Relaxed structures from a DFT study of RhCp(CO)2 adsorbed on Rh(211) precovered with 7.9 NH per nm²

They can include metastable forms and reference structures, such as a clean host or a free molecule. Learned potentials proposed many of the starting structures, and made any amorphous part.

A slab (C7H19N14O2Rh121), relaxed in rev-vdW-DF2 with the first 60 atoms held:
163
Lattice="13.4753 0 0 -2.6951 13.2031 0 0 0 27.5" pbc="T T F"
Rh 6.738 0 6
Rh -0.27 1.32 6
Rh 6.199 2.641 6
Rh -0.808 3.961 6
Rh 5.66 5.281 6
Rh -1.347 6.601 6
Rh 5.121 7.922 6
Rh -1.887 9.242 6
Rh 4.582 10.562 6
Rh -2.426 11.883 6
Rh 2.156 0.44 6.778
Rh 8.624 1.76 6.778
Rh 1.617 3.081 6.778
Rh 8.085 4.401 6.778
Rh 1.078 5.721 6.778
Rh 7.546 7.042 6.778
Rh 0.539 8.362 6.778
Rh 7.007 9.682 6.778
Rh 0 11.002 6.778
Rh 6.468 12.323 6.778
Rh 11.05 0.88 7.556
Rh 4.043 2.2 7.556
Rh 10.511 3.521 7.556
Rh 3.504 4.841 7.556
Rh 9.972 6.161 7.556
Rh 2.965 7.482 7.556
Rh 9.433 8.802 7.556
Rh 2.426 10.122 7.556
Rh 8.894 11.443 7.556
Rh 1.887 12.763 7.556
Rh 0 0 8.334
Rh 6.468 1.32 8.334
Rh -0.539 2.641 8.334
Rh 5.929 3.961 8.334
Rh -1.078 5.281 8.334
Rh 5.39 6.601 8.334
Rh -1.617 7.922 8.334
Rh 4.851 9.242 8.334
Rh -2.156 10.562 8.334
Rh 4.312 11.883 8.334
Rh 8.894 0.44 9.112
Rh 1.887 1.76 9.112
Rh 8.355 3.081 9.112
Rh 1.347 4.401 9.112
Rh 7.816 5.721 9.112
Rh 0.808 7.042 9.112
Rh 7.277 8.362 9.112
Rh 0.27 9.682 9.112
Rh 6.738 11.002 9.112
Rh -0.269 12.323 9.112
Rh 4.312 0.88 9.89
Rh 10.78 2.2 9.89
Rh 3.773 3.521 9.89
Rh 10.241 4.841 9.89
Rh 3.234 6.161 9.89
Rh 9.702 7.482 9.89
Rh 2.695 8.802 9.89
Rh 9.163 10.122 9.89
Rh 2.156 11.443 9.89
Rh 8.624 12.763 9.89
Rh -0.257 1.326 10.642
Rh 6.194 2.63 10.632
Rh 11.581 9.243 10.645
Rh 4.577 10.564 10.639
Rh 11.034 11.882 10.648
Rh -0.804 3.964 10.663
Rh 5.644 5.273 10.664
Rh -1.344 6.599 10.659
Rh 5.113 7.926 10.662
Rh 4.025 13.199 10.673
Rh 2.144 0.423 11.428
Rh 8.615 1.755 11.431
Rh 1.616 3.086 11.412
Rh 8.061 4.391 11.403
Rh 1.065 5.722 11.434
Rh 7.544 7.046 11.383
Rh 0.534 8.361 11.404
Rh -0.02 11.015 11.426
Rh 6.463 12.319 11.422
Rh 6.998 9.659 11.452
Rh 11.065 0.883 12.184
Rh 4.01 2.189 12.188
Rh 10.527 3.528 12.167
Rh 3.483 4.853 12.188
Rh 9.954 6.163 12.207
Rh 2.958 7.466 12.188
Rh 9.427 8.812 12.195
Rh 2.394 10.121 12.19
Rh 8.898 11.448 12.189
Rh 1.846 12.756 12.194
Rh 5.951 3.911 12.993
Rh 12.373 5.263 13.035
Rh 5.316 6.586 13.043
Rh 11.791 7.948 13.004
Rh 4.847 9.283 13.003
Rh 11.283 10.571 12.972
Rh 10.76 13.181 12.971
Rh 6.443 1.345 13.119
Rh 12.864 2.6 13.056
Rh 4.291 11.853 13.108
Rh 1.866 1.718 13.715
Rh 8.403 3.166 13.731
Rh 7.764 5.712 13.724
Rh 0.234 9.725 13.722
Rh 6.833 10.978 13.74
Rh 8.998 0.432 13.845
Rh 7.223 8.355 13.894
Rh -0.24 12.33 13.863
Rh 0.709 7.086 14.1
Rh 1.255 4.314 14.184
N 7.191 0.087 14.432
Rh 3.834 3.544 14.491
Rh 2.756 8.811 14.5
Rh 4.249 0.909 14.612
Rh 10.748 2.294 14.586
N 5.587 2.529 14.629
Rh 10.251 4.914 14.585
Rh 3.232 6.159 14.613
Rh 9.744 7.428 14.562
N 3.979 10.423 14.623
Rh 2.114 11.4 14.611
N 0.435 2.602 14.714
N 6.375 6.727 14.673
N -0.727 8.322 14.674
N -0.23 5.479 14.771
Rh 9.281 10.078 14.772
Rh 8.736 12.835 14.775
H 6.822 0.008 15.39
H 6.199 2.691 15.44
H 4.611 10.511 15.432
N 7.787 11.211 15.447
Rh -2.3 11.889 15.404
N 9.995 0.752 15.526
N 9.367 3.423 15.478
N 8.391 8.47 15.509
H 0.055 2.392 15.649
N 2.64 4.563 15.636
H 6.018 6.622 15.633
N 2.037 7.391 15.605
H -1.178 8.285 15.601
H -0.768 5.467 15.652
N 10.415 6.258 15.986
C -0.176 12.336 16.071
C 12.73 0.039 16.249
C 10.607 10.219 16.274
C 3.111 0.47 16.358
H 9.034 3.328 16.448
H 7.431 11.135 16.41
C 0.906 11.353 16.361
H 9.662 0.745 16.5
H 8.079 8.35 16.483
H 2.391 4.482 16.63
H 1.724 7.353 16.584
C 4.493 0.298 16.708
H 2.489 1.308 16.672
H 0.675 10.337 16.682
C 2.1 12.07 16.708
H 9.814 6.155 16.823
H -1.105 12.138 16.75
O 12.796 0.804 17.162
H 5.092 1.036 17.247
O 10.917 9.583 17.23
H 2.948 11.64 17.246

A slab (C7H19N14O2Rh121), relaxed in rev-vdW-DF2 with the first 60 atoms held:
163
Lattice="13.4753 0 0 -2.6951 13.2031 0 0 0 27.5" pbc="T T F"
Rh 6.738 0 6
Rh -0.27 1.32 6
Rh 6.199 2.641 6
Rh -0.808 3.961 6
Rh 5.66 5.281 6
Rh -1.347 6.601 6
Rh 5.121 7.922 6
Rh -1.887 9.242 6
Rh 4.582 10.562 6
Rh -2.426 11.883 6
Rh 2.156 0.44 6.778
Rh 8.624 1.76 6.778
Rh 1.617 3.081 6.778
Rh 8.085 4.401 6.778
Rh 1.078 5.721 6.778
Rh 7.546 7.042 6.778
Rh 0.539 8.362 6.778
Rh 7.007 9.682 6.778
Rh 0 11.002 6.778
Rh 6.468 12.323 6.778
Rh 11.05 0.88 7.556
Rh 4.043 2.2 7.556
Rh 10.511 3.521 7.556
Rh 3.504 4.841 7.556
Rh 9.972 6.161 7.556
Rh 2.965 7.482 7.556
Rh 9.433 8.802 7.556
Rh 2.426 10.122 7.556
Rh 8.894 11.443 7.556
Rh 1.887 12.763 7.556
Rh 0 0 8.334
Rh 6.468 1.32 8.334
Rh -0.539 2.641 8.334
Rh 5.929 3.961 8.334
Rh -1.078 5.281 8.334
Rh 5.39 6.601 8.334
Rh -1.617 7.922 8.334
Rh 4.851 9.242 8.334
Rh -2.156 10.562 8.334
Rh 4.312 11.883 8.334
Rh 8.894 0.44 9.112
Rh 1.887 1.76 9.112
Rh 8.355 3.081 9.112
Rh 1.347 4.401 9.112
Rh 7.816 5.721 9.112
Rh 0.808 7.042 9.112
Rh 7.277 8.362 9.112
Rh 0.27 9.682 9.112
Rh 6.738 11.002 9.112
Rh -0.269 12.323 9.112
Rh 4.312 0.88 9.89
Rh 10.78 2.2 9.89
Rh 3.773 3.521 9.89
Rh 10.241 4.841 9.89
Rh 3.234 6.161 9.89
Rh 9.702 7.482 9.89
Rh 2.695 8.802 9.89
Rh 9.163 10.122 9.89
Rh 2.156 11.443 9.89
Rh 8.624 12.763 9.89
Rh -0.254 1.323 10.639
Rh 6.195 2.635 10.634
Rh 4.576 10.565 10.634
Rh 11.036 11.88 10.647
Rh -0.804 3.965 10.664
Rh 5.649 5.274 10.663
Rh -1.342 6.602 10.666
Rh 5.108 7.926 10.659
Rh 11.582 9.24 10.653
Rh 4.024 13.2 10.669
Rh 2.148 0.42 11.426
Rh 8.619 1.751 11.421
Rh 1.619 3.085 11.408
Rh 8.061 4.41 11.443
Rh 1.067 5.722 11.438
Rh 7.539 7.043 11.402
Rh 0.538 8.36 11.406
Rh 6.994 9.666 11.442
Rh -0.021 11.014 11.422
Rh 6.463 12.32 11.415
Rh 11.07 0.878 12.175
Rh 4.012 2.189 12.187
Rh 10.529 3.525 12.164
Rh 3.481 4.848 12.185
Rh 9.972 6.168 12.18
Rh 2.945 7.466 12.184
Rh 9.423 8.808 12.191
Rh 2.393 10.123 12.187
Rh 8.901 11.448 12.18
Rh 1.85 12.757 12.191
Rh 12.879 2.596 13.039
Rh 5.944 3.914 13.006
Rh 5.295 6.585 13.012
Rh 11.772 7.94 13.043
Rh 4.841 9.288 12.994
Rh 11.288 10.577 12.974
Rh 10.765 13.178 12.971
Rh 6.445 1.344 13.111
Rh 12.353 5.271 13.054
Rh 4.294 11.857 13.102
Rh 1.875 1.71 13.714
Rh 8.394 3.116 13.728
Rh 0.235 9.721 13.711
Rh 6.84 10.986 13.738
Rh 9.011 0.413 13.842
Rh 7.717 5.689 13.877
Rh 7.19 8.385 13.869
Rh -0.225 12.328 13.86
Rh 1.257 4.311 14.146
Rh 0.687 7.088 14.145
N 7.198 0.091 14.426
Rh 3.826 3.538 14.493
Rh 2.752 8.805 14.49
Rh 4.261 0.905 14.609
Rh 10.8 2.238 14.568
N 5.585 2.534 14.625
Rh 10.269 4.853 14.576
Rh 3.222 6.159 14.608
Rh 9.702 7.473 14.556
N 3.984 10.414 14.614
Rh 2.123 11.393 14.605
N 0.445 2.599 14.702
N 6.283 6.808 14.662
N -0.733 8.343 14.698
N -0.231 5.454 14.784
Rh 9.315 10.124 14.769
Rh 8.774 12.832 14.779
H 6.824 0.011 15.382
H 6.2 2.7 15.434
N 9.425 3.317 15.443
H 4.616 10.503 15.423
N 7.801 11.226 15.442
Rh -2.266 11.917 15.421
N 10.011 0.718 15.519
N 8.931 5.933 15.474
N 8.361 8.567 15.475
H 0.062 2.401 15.638
N 2.624 4.561 15.622
H 5.902 6.732 15.616
N 2.044 7.394 15.619
H -1.165 8.375 15.634
H -0.725 5.348 15.683
C -0.15 12.338 16.078
C 10.652 10.224 16.25
C 12.746 0.047 16.271
C 3.144 0.468 16.363
H 9.088 3.248 16.412
H 8.602 5.884 16.448
H 7.449 11.147 16.405
C 0.927 11.349 16.361
H 9.69 0.72 16.497
H 8.071 8.427 16.452
H 2.352 4.477 16.611
H 1.762 7.364 16.608
C 4.529 0.289 16.701
H 2.53 1.31 16.684
H 0.694 10.332 16.68
C 2.128 12.059 16.699
H -1.076 12.145 16.768
O 12.792 0.81 17.187
H 5.137 1.023 17.235
O 10.995 9.547 17.171
H 2.978 11.623 17.231

A slab (C7H19N14O2Rh121), relaxed in rev-vdW-DF2 with the first 60 atoms held:
163
Lattice="13.4753 0 0 -2.6951 13.2031 0 0 0 27.5" pbc="T T F"
Rh 6.738 0 6
Rh -0.27 1.32 6
Rh 6.199 2.641 6
Rh -0.808 3.961 6
Rh 5.66 5.281 6
Rh -1.347 6.601 6
Rh 5.121 7.922 6
Rh -1.887 9.242 6
Rh 4.582 10.562 6
Rh -2.426 11.883 6
Rh 2.156 0.44 6.778
Rh 8.624 1.76 6.778
Rh 1.617 3.081 6.778
Rh 8.085 4.401 6.778
Rh 1.078 5.721 6.778
Rh 7.546 7.042 6.778
Rh 0.539 8.362 6.778
Rh 7.007 9.682 6.778
Rh 0 11.002 6.778
Rh 6.468 12.323 6.778
Rh 11.05 0.88 7.556
Rh 4.043 2.2 7.556
Rh 10.511 3.521 7.556
Rh 3.504 4.841 7.556
Rh 9.972 6.161 7.556
Rh 2.965 7.482 7.556
Rh 9.433 8.802 7.556
Rh 2.426 10.122 7.556
Rh 8.894 11.443 7.556
Rh 1.887 12.763 7.556
Rh 0 0 8.334
Rh 6.468 1.32 8.334
Rh -0.539 2.641 8.334
Rh 5.929 3.961 8.334
Rh -1.078 5.281 8.334
Rh 5.39 6.601 8.334
Rh -1.617 7.922 8.334
Rh 4.851 9.242 8.334
Rh -2.156 10.562 8.334
Rh 4.312 11.883 8.334
Rh 8.894 0.44 9.112
Rh 1.887 1.76 9.112
Rh 8.355 3.081 9.112
Rh 1.347 4.401 9.112
Rh 7.816 5.721 9.112
Rh 0.808 7.042 9.112
Rh 7.277 8.362 9.112
Rh 0.27 9.682 9.112
Rh 6.738 11.002 9.112
Rh -0.269 12.323 9.112
Rh 4.312 0.88 9.89
Rh 10.78 2.2 9.89
Rh 3.773 3.521 9.89
Rh 10.241 4.841 9.89
Rh 3.234 6.161 9.89
Rh 9.702 7.482 9.89
Rh 2.695 8.802 9.89
Rh 9.163 10.122 9.89
Rh 2.156 11.443 9.89
Rh 8.624 12.763 9.89
Rh 6.738 0.002 10.629
Rh 12.652 3.958 10.644
Rh 5.644 5.278 10.636
Rh 11.588 9.237 10.624
Rh 13.19 1.324 10.676
Rh 6.187 2.644 10.668
Rh 12.11 6.598 10.669
Rh 5.1 7.916 10.678
Rh 4.572 10.565 10.67
Rh 11.043 11.884 10.662
Rh 2.158 0.446 11.388
Rh 8.605 1.766 11.424
Rh 8.066 4.406 11.432
Rh 1.052 5.718 11.433
Rh 7.515 7.037 11.416
Rh 0.523 8.356 11.431
Rh 7.003 9.682 11.391
Rh -0.02 11.002 11.406
Rh 1.59 3.057 11.462
Rh 6.453 12.303 11.453
Rh 9.984 6.16 12.15
Rh 11.058 0.878 12.18
Rh 4.043 2.205 12.172
Rh 10.477 3.521 12.164
Rh 3.482 4.832 12.151
Rh 2.961 7.483 12.191
Rh 9.405 8.799 12.176
Rh 2.443 10.119 12.16
Rh 8.896 11.446 12.176
Rh 1.861 12.766 12.176
Rh 6.494 1.332 13.028
Rh -1.602 7.918 13.033
Rh -2.136 10.518 12.999
Rh 4.303 11.918 13.022
Rh 12.879 2.666 13.081
Rh 5.913 3.955 13.074
Rh 12.378 5.295 13.084
Rh 5.366 6.559 13.058
Rh 4.783 9.221 13.072
Rh 10.72 13.186 13.052
Rh 8.921 0.458 13.719
Rh 7.868 5.769 13.718
Rh 0.298 9.735 13.728
Rh -0.28 12.316 13.746
Rh 8.279 3.09 13.789
Rh 1.354 4.391 13.752
Rh 0.775 7.036 13.767
Rh 7.269 8.354 13.752
Rh 1.843 1.737 13.892
Rh 6.679 10.974 13.922
Rh 4.395 0.881 14.537
Rh 9.239 10.12 14.531
Rh 2.192 11.494 14.545
N 12.146 3.901 14.571
N 5.178 5.178 14.572
Rh 9.746 7.534 14.553
Rh 2.651 8.835 14.606
N 11.019 9.122 14.598
Rh 8.623 12.768 14.59
N 3.47 13.076 14.602
N 1.008 0.107 14.681
Rh 10.761 2.263 14.724
Rh 3.823 3.549 14.703
Rh 10.237 4.864 14.738
Rh 3.255 6.157 14.705
N 5.86 9.34 14.693
N 9.92 0.652 15.426
H -0.713 4.037 15.38
H 5.778 5.308 15.396
N 8.826 6.071 15.433
N 1.821 7.27 15.43
H -1.845 9.254 15.412
N 1.284 10.028 15.439
H 4.079 13.199 15.42
N 3.068 1.917 15.476
N 9.239 3.312 15.483
N 2.31 4.585 15.486
N 7.927 11.162 15.495
H -2.062 13.17 15.629
H 5.513 9.225 15.655
H 0.176 2.214 16.239
H 9.526 0.56 16.372
H 2.696 1.817 16.428
H 8.819 3.229 16.418
H 1.926 4.492 16.436
H 8.418 6.021 16.373
H 1.428 7.179 16.376
H 0.885 9.977 16.384
H 7.592 11.052 16.46
C 0.2 2.315 17.325
H -0.805 4.285 17.705
H 1.122 0.378 18
C -0.319 3.391 18.096
C 0.678 1.339 18.255
Rh 11.946 1.564 18.643
C 10.206 2.186 18.707
O 9.115 2.577 18.718
O 8.166 11.959 18.681
C 8.603 13.032 18.674
C -0.059 3.128 19.497
C 0.565 1.871 19.593
H -0.319 3.784 20.323
H 0.877 1.371 20.505

A slab (C7H19N14O2Rh121), relaxed in rev-vdW-DF2 with the first 60 atoms held:
163
Lattice="13.4753 0 0 -2.6951 13.2031 0 0 0 27.5" pbc="T T F"
Rh 6.738 0 6
Rh -0.27 1.32 6
Rh 6.199 2.641 6
Rh -0.808 3.961 6
Rh 5.66 5.281 6
Rh -1.347 6.601 6
Rh 5.121 7.922 6
Rh -1.887 9.242 6
Rh 4.582 10.562 6
Rh -2.426 11.883 6
Rh 2.156 0.44 6.778
Rh 8.624 1.76 6.778
Rh 1.617 3.081 6.778
Rh 8.085 4.401 6.778
Rh 1.078 5.721 6.778
Rh 7.546 7.042 6.778
Rh 0.539 8.362 6.778
Rh 7.007 9.682 6.778
Rh 0 11.002 6.778
Rh 6.468 12.323 6.778
Rh 11.05 0.88 7.556
Rh 4.043 2.2 7.556
Rh 10.511 3.521 7.556
Rh 3.504 4.841 7.556
Rh 9.972 6.161 7.556
Rh 2.965 7.482 7.556
Rh 9.433 8.802 7.556
Rh 2.426 10.122 7.556
Rh 8.894 11.443 7.556
Rh 1.887 12.763 7.556
Rh 0 0 8.334
Rh 6.468 1.32 8.334
Rh -0.539 2.641 8.334
Rh 5.929 3.961 8.334
Rh -1.078 5.281 8.334
Rh 5.39 6.601 8.334
Rh -1.617 7.922 8.334
Rh 4.851 9.242 8.334
Rh -2.156 10.562 8.334
Rh 4.312 11.883 8.334
Rh 8.894 0.44 9.112
Rh 1.887 1.76 9.112
Rh 8.355 3.081 9.112
Rh 1.347 4.401 9.112
Rh 7.816 5.721 9.112
Rh 0.808 7.042 9.112
Rh 7.277 8.362 9.112
Rh 0.27 9.682 9.112
Rh 6.738 11.002 9.112
Rh -0.269 12.323 9.112
Rh 4.312 0.88 9.89
Rh 10.78 2.2 9.89
Rh 3.773 3.521 9.89
Rh 10.241 4.841 9.89
Rh 3.234 6.161 9.89
Rh 9.702 7.482 9.89
Rh 2.695 8.802 9.89
Rh 9.163 10.122 9.89
Rh 2.156 11.443 9.89
Rh 8.624 12.763 9.89
Rh -1.346 6.607 10.631
Rh 13.197 1.338 10.674
Rh 6.187 2.635 10.662
Rh 12.658 3.972 10.66
Rh 5.658 5.274 10.669
Rh 5.126 7.916 10.656
Rh -1.883 9.248 10.657
Rh 4.577 10.552 10.664
Rh -2.424 11.895 10.661
Rh 4.039 13.192 10.691
Rh 2.158 0.432 11.438
Rh 8.607 1.746 11.444
Rh 1.594 3.086 11.434
Rh 8.069 4.392 11.442
Rh 1.082 5.725 11.426
Rh 7.546 7.038 11.437
Rh 0.534 8.362 11.419
Rh 7.008 9.675 11.439
Rh 0.001 11.026 11.427
Rh 6.446 12.313 11.452
Rh 10.507 3.517 12.148
Rh 3.49 4.829 12.133
Rh 9.982 6.16 12.134
Rh 2.958 7.485 12.126
Rh 11.056 0.862 12.179
Rh 4.01 2.174 12.165
Rh 9.466 8.821 12.169
Rh 2.387 10.133 12.161
Rh 8.919 11.447 12.19
Rh 1.865 12.757 12.201
Rh 13.446 0.039 12.979
Rh 6.441 1.311 13.033
Rh -1.049 5.363 12.97
Rh -1.62 7.932 13.01
Rh 4.864 9.176 13.003
Rh -2.156 10.565 12.966
Rh 4.281 11.802 13.043
Rh 12.892 2.713 13.084
Rh 5.929 3.951 13.087
Rh 5.404 6.575 13.073
Rh 1.819 1.731 13.75
Rh 0.203 9.739 13.748
Rh 8.376 3.051 13.834
Rh 7.893 5.683 13.845
Rh 0.879 7.12 13.84
Rh 7.355 8.365 13.849
Rh 8.846 0.349 13.868
Rh 1.382 4.422 13.856
Rh 6.792 10.964 13.864
Rh -0.297 12.344 13.872
Rh 4.275 0.858 14.604
Rh 10.749 2.131 14.603
N 5.602 2.383 14.627
Rh 3.826 3.497 14.641
N 5.039 5.135 14.632
N 11.608 6.575 14.586
Rh 9.789 7.396 14.58
N 4.507 7.865 14.62
Rh 2.772 8.931 14.648
Rh 2.098 11.514 14.642
Rh 10.512 4.791 14.689
Rh 3.306 6.21 14.66
Rh 9.344 10.019 14.663
N 3.89 10.669 14.715
Rh 8.693 12.821 14.655
N 12.105 3.504 14.779
N 8.913 1.763 15.227
N 1.968 3.066 15.174
N 8.631 4.454 15.197
N 1.46 5.838 15.226
N 7.954 7.088 15.227
N 0.889 8.592 15.172
N 7.473 9.739 15.261
N 6.855 12.358 15.263
H 6.218 2.525 15.44
H 5.693 5.255 15.418
H -1.256 6.748 15.396
H 5.165 8.004 15.399
Rh -2.398 11.892 15.369
H 4.532 10.786 15.512
H 12.721 3.549 15.605
H 1.64 3.023 16.149
H 0.556 8.496 16.141
C 10.658 10.077 16.123
C -0.208 12.378 16.088
C 12.552 0.06 16.181
H 8.633 1.697 16.214
H 8.342 4.4 16.183
H 1.191 5.79 16.217
H 7.698 7.065 16.222
H 7.118 9.669 16.224
H 6.501 12.291 16.227
C 3.105 0.5 16.367
C 0.868 11.399 16.392
C 4.481 0.326 16.718
H 2.496 1.343 16.678
H 0.628 10.389 16.711
C 2.071 12.096 16.733
H -1.152 12.201 16.729
O 11.12 9.406 16.992
O 12.629 0.798 17.111
H 5.092 1.069 17.234
H 2.919 11.656 17.261
